First-principles data

With DFT-r2SCAN, we obtain for the (100) surface of NiBe3 in I4/mmm (no spin) a work function of 4.7 eV. With DFT-r2SCAN, we obtain for the (0001) surface of HfSi2P4 in R-3m a work function of 5.2 eV. Calculations on C14 MoBe2(11-22) surface in P63/mmc with DFT-r2SCAN yield a work function of 4.5 eV. With DFT-r2SCAN, we obtain for Nb3Ru(110) surface in Fm-3m a work function of 4.4 eV.